According to r2SCAN meta-GGA, Be₂B₂O₅ (C2/c) has a wavenumber of the most intense Raman band in the region above 50 cm⁻¹ of 421 cm⁻¹, a scattering efficiency S of the strongest band at Raman shifts above 50 cm⁻¹ of 11.4 10⁻⁹ per cm and steradian, a total Raman dS/dΩ (non-LO modes with ω > 50 cm⁻¹) of 35.8 10⁻⁹ per cm and steradian, a fraction of the total integrated Raman intensity in the strongest peak of 32 % and a maximum zone-center phonon frequency without the nonanalytic correction of 1394 cm⁻¹.